* one N atom replacing one O atom in a-InGaZnO₄ at a reduced density of 5.53 g/cm³, O site with Ga–O = 1.86 Å, Zn–O = 1.96 Å and In–O = 2.11 Å before defect formation: HISS (remark: a learned potential made the glass; not checked against measurements, and a related check on crystals missed; one site in one model) ΔE_rxn of O vacancy filling (½N₂ reference, charge 0 → -1, EF = EC, negative when favored) -0.76 eV, ΔE_rxn of O vacancy filling (½N₂ reference, charge +2 → -1, EF = EC, negative when favored) -1.39 eV